DFT results

PBEsol gives Cu2SnBi (P-3m1) (P-3m1 site ordering, fraction of unlike pairs = 25%) a ΔH_f of 0.02 eV/atom. RPA@PBEsol gives Mn4AlC2As (P-6m2) (spin-polarized, FM) (remark: doubtful: it includes the strain energy of another functional's geometry) a ΔH_f of -0.11 eV/atom. HSE06 predicts that LaCoInGaBi (P1) (remark: doubtful: it includes the strain energy of another functional's geometry) has a ΔH_f of -0.29 eV/atom. LDA gives SnZn4Te5 (R-3m) (remark: doubtful: it includes the strain energy of another functional's geometry) a ΔH_f of -0.13 eV/atom. HSE06 gives Be4ZnSe5 (I-4m2) a ΔH_f of -0.91 eV/atom. HSE06 predicts that Pt2NiIrAl6 (P3m1) has a ΔH_f of -0.98 eV/atom. WC predicts that KCuBi2O2Se2 (P-4m2) (remark: doubtful: it includes the strain energy of another functional's geometry) has a ΔH_f of -0.59 eV/atom. rev-vdW-DF2 gives GeBiTe3 (R-3) a ΔH_f of -0.14 eV/atom.